Simulation summary

Compound  Symmetry  System  Theory  Remark  Result  experiment
the gas-phase reaction Al(CH3)2Cp → Al(cyclo[CCHCHCHCH])(CH3) + CH4  -  -  ωB97M(2)//PBE0-D3(BJ)  the same calculation in ωB97M-V missed its lab check on main-group barriers  single-step activation enthalpy at 298 K 282.3 kJ mol⁻¹  -
IrF2 on Ir(211) with 3.7 preadsorbed N atoms per nm²  -  1.09 nm² cell  optB88-vdW//rev-vdW-DF2  the same calculation in rev-vdW-DF2 missed its lab check on clean surfaces; an adsorbed state may be short-lived  formation energy E_f with respect to solid iridium and gaseous HF and H2 0.37 eV; weakening of adsorption relative to the clean surface (positive if weaker) 0.31 eV  -
lone Cr atom on a substrate-free pristine 1T-HfS2 single layer  -  -  RPBE on r²SCAN+rVV10 geometries  not checked against measurements; may not be converged; assumes that the spin changes freely  through-sheet diffusion barrier from where the atom lands 2.85 eV  -
Mn/Mo(110) surface alloy with 0.25 ML Mn in the top layer  -  -  RPBE  the added element's arrangement is assumed  work function 4.33 eV  -
gaseous P(OMe)  -  name: methoxophosphorus  binary-encounter-Bethe (BEB) theory on Hartree-Fock orbitals with an ωB97M-V threshold  not checked against measurements  σ_max (total electron-impact ionization) 7.60 Å²; electron impact energy at maximum σ_ion 74 eV  -
wurtzite-structure GaN with 16.7% of its cation sites occupied by Sc  -  (0001) film at -2% biaxial strain, one quasi-random Ga40Sc8N48 cell, uniform polarization reversal through the layered hexagonal structure  PBEsol  the same calculation in r2SCAN+rVV10 missed its lab check; real films switch at far lower fields  theoretical intrinsic coercivity from the steepest slope of the polarization-reversal path, forward 41.1 MV/cm; intrinsic coercive field for backward switching, from the steepest slope of the energy path 42.1 MV/cm  -
A15 Mo3Ge  Pm-3n, no. 223  -  r²SCAN  not checked against measurements  electron-phonon coupling strength λ 0.487; transport EPC constant λ_tr 0.470; Allen-Dynes logarithmic average phonon frequency 22.6 meV  electron–phonon coupling constant = 0.46 (A15, by McMillan's formula, disordered sample, residual resistivity about 45 uohm cm, mu*=0.1)
an O vacancy near the interface of amorphous Al2O3 on amorphous InGaZn4O7  -  6.4 Å into the amorphous InGaZn4O7 from interface 1, total charge +1, reaction: H in the O vacancy → the vacancy + H on a nearby anion  HISS + transition-state theory with a kT/h prefactor  one path at one site in one model; not checked against measurements  log10 of the zero-point-energy-corrected forward reaction frequency in Hz (s⁻¹) at 125 °C -0.4; log10 of the zero-point-energy-corrected forward reaction frequency in Hz (s⁻¹) at 400 °C 5.3  -
freestanding HfO2 membrane with (010) faces and 6 cation layers, derived from the monoclinic P21/c polymorph  -  with 2 HF taken up on each face per 26 Å² cell  one-shot HSE06 on r²SCAN+rVV10 orbitals and geometries  not checked against measurements; sensitive to the arrangement of H; the k-mesh can miss a band edge  ionization energy averaged over both surfaces 8.38 eV; electron affinity χ (two-surface average) 2.43 eV; calculated VBM–CBM gap (counting any surface states) 5.95 eV  -
gas-phase dissociation HfCl(NMe2)3 → Hf(NMe2)3 + Cl  -  -  PBE0-D3(BJ)//ωB97X-D3(BJ)  not checked against measurements  BDE(0 K) 5.60 eV  -
NiSi(010) surface step CH2C(CH)N(ad) → CH2CCH(ad) + N(ad) (Ni/Si-terminated, cell edges b < a < c)  -  -  r²SCAN+rVV10//rev-vdW-DF2  not checked against measurements  ΔE_rxn (species adsorbed separately) -1.09 eV  -
reaction Al(Me-amd)(CH3)* → Al(Me-amd)* + CH3* on Rh(111)  -  Me-amd: N,N'-dimethylacetamidinate  harmonic transition-state theory on RPBE//rev-vdW-DF2  no saddle, as the path falls straight to the products  log10 k_fwd (s⁻¹) at 200 °C 13.0; log10 k_fwd (s⁻¹) at 300 °C 13.1; log10 k_fwd (s⁻¹) at 400 °C 13.1; lg(k_rev/s⁻¹) at 300 °C, site-normalised, unit coverages 7.1  -